Calculated properties

Formula  Symmetry  Case  Functional  Remark  Stiffness matrix element C11 [GPa]  Stiffness matrix element C12 [GPa]  Stiffness matrix element C13 [GPa]  Stiffness matrix element C33 [GPa]  Stiffness matrix element C44 [GPa]
Hf4O5  I4/m  -  PET-OMat-S (machine-learned potential)  -  376.0  116.2  86.25  490.9  37.12
NbNi2Si2  I4/mmm  -  SevenNet-l3i5 (machine-learned potential)  -  230.2  244.7  200.9  348.2  61.07
GaHfRh  P-62m  -  DFT-r2SCAN  -  258.4  129.3  166.1  130.6  81.78
AgMg5  I4/mcm  -  PET-OMat-S (machine-learned potential)  -  41.35  45.43  25.06  68.79  10.95
ErHf2Ga4  I4/mmm  -  MACE-MPA-0 (machine-learned potential)  -  172.1  72.32  57.10  123.5  -344.6
MgSn2Y3  P4/mmm  with the lattice vectors of MgY3Ga2  PET-MAD-S 1.6 (machine-learned potential)  -  49.40  84.09  76.35  69.26  44.57
RhAgCuAl5  P3m1  -  MACE-MPA-0 (machine-learned potential)  -  160.2  94.70  53.42  181.2  19.52
Co2GeNi  P4/mmm  -  DFT-HSE06  doubtful  177.3  187.8  98.07  253.0  75.15